Calculated properties

| Crystal | Space group | System | Theory | Remark | Result |
|---|---|---|---|---|---|
| Pt2 Si4 Zr3 | C2/m | under biaxial strain of +1.5% in the (010) plane, other dimensions fixed | DFT-r2SCAN | - | mean NN distance 2.528 angstrom; shortest Pt–neighbor distance in the first coordination shell 2.358 angstrom; longest Pt bond length in the first coordination shell 2.623 angstrom |
| ordered Cd0.4Hg0.6S | R3m | - | DFT-HSE06 | - | unit cell dimension a 4.184 angstrom; lattice constant c 51.18 angstrom; volumetric mass density 6.336 g/cm³; mean NN distance 2.559 angstrom; shortest Hg–neighbor distance in the first coordination shell 2.564 angstrom; longest Hg bond length in the first coordination shell 2.569 angstrom |
| C3 N3 V2 W4 | P3m1 | - | DFT-r2SCAN | - | bulk modulus B0 368 GPa |
| PtCuZn4 | C2/m | - | DFT-r2SCAN | - | Debye temperature from elastic constants 258.7 K |
| Li4 S6 Si1 Sn1 | Cm | - | DFT-r2SCAN | - | formation energy per atom -1.13 eV/atom |
| Li3Ge | Fm-3m | - | DFT-r2SCAN | - | atomic volume 14.8 Å³ per atom |
| Co1 F8 Mg2 Zn1 | P-1 | - | DFT-r2SCAN | - | atomic volume 11.1 Å³ per atom |
| Ag3 Br3 Cs2 I2 | C2/m | - | DFT-HSE06 | - | formation energy per atom -1.07 eV/atom |
| TlCuCdS2 | P2/c | - | PET-MAD-S 1.6 (machine-learned potential) | - | frequency of the lowest Γ-point optical mode (negative values denote imaginary frequencies) 31.63 cm^-1 |
| Ce2 Cl5 S2 | Cmmm | - | SevenNet-0 (machine-learned potential) | - | atomic volume 34.5 Å³ per atom |
| Li1 Mg2 Ni1 | Fm-3m | - | DFT-HSE06 | - | elastic stiffness constant C44 39.08 GPa; ν_VRH 0.275; longitudinal wave speed cL in a polycrystal 5.602 km s⁻¹; transverse elastic wave velocity in the polycrystal 3.121 km s⁻¹; Debye temperature from elastic constants 412.3 K |
| As1 B4 P2 Sb1 | Pm | +1.5% [010]/[001] shear strain | DFT-HSE06 | - | mean NN distance 2.003 angstrom; shortest P–neighbor distance in the first coordination shell 1.917 angstrom; longest P bond length in the first coordination shell 2.022 angstrom |
| Ga1 O8 V3 | Cm | opposite spins on successive (010) layers | GAM | - | total magnetic moment per atom 0.00 μB/atom |
| Mo1 Se2 Te4 W2 | P3m1 | - | r²SCAN+rVV10 | - | atomic volume 24.7 Å³ per atom |
| As2 C2 F12 N2 Te4 | P2_1/c | pressurized to 8 GPa | HSE06+D3(BJ) | doubtful: the cell isn't fully relaxed | atomic volume 14.4 Å³ per atom |
| Ag2 Co4 Mo1 Ti1 | P-4m2 | - | SevenNet-0 (machine-learned potential) | - | formation energy per atom 0.23 eV/atom |